Simulation summary

Formula & Symmetry & Method & Electron effective mass [mₑ] \\
\hline
HLaS & P$\bar{6}$m2 & DFT-HSE06 & 0.34 \\